Simulation summary

rev-vdW-DF2 gives subsurface interstitial F under the Si-terminated TaSi2(10-12) surface (the most weakly bound atom of an adsorbed layer of 4.9 F atoms/nm² (5 per cell), with the others left on the surface, most stable site 2.15 to 4.3 Å deep) (remark: this method missed its lab check on pure metals; a host atom moved far off its site) an energy relative to F on the surface of 3.63 eV. r2SCAN+rVV10 on rescaled rev-vdW-DF2 geometries predicts that an interstitial fluorine impurity just beneath the (111) face of platinum (2 F adatoms per cell (4.2 nm⁻²), the most weakly bound one moved to its preferred subsurface site no deeper than 2.15 Å while the rest remain adsorbed) (remark: the same calculation in rev-vdW-DF2 missed its lab check on pure metals; metastable, as a structure with a displaced host atom lies lower) has an energy relative to F on the surface of 2.65 eV. rev-vdW-DF2 gives subsurface interstitial F under the Si/Ti-terminated TiSi(210) surface (axes b < c < a, the most weakly bound atom of an adsorbed layer of 5.1 F atoms/nm² (5 per cell), with the others left on the surface, most stable site 2.15 to 4.3 Å deep) (remark: this method missed its lab check on pure metals) an energy relative to F on the surface of 2.35 eV.